{"formula": "La₃Cu₄Ge₄ (011)", "sg": "Immm, #71", "xc": "r2SCAN", "work function [eV]": 3.36}
{"formula": "HfAl₂Ge (110)", "sg": "I4/mmm, #139", "xc": "r2SCAN", "work function [eV]": 4.10}
{"formula": "Sc3SbS", "sg": "C2/c", "case": "(010) surface", "xc": "r2SCAN", "work function [eV]": 3.82}
{"formula": "NbSe5", "sg": "C2/m", "case": "(100) surface", "xc": "rev-vdW-DF2", "work function [eV]": 4.98}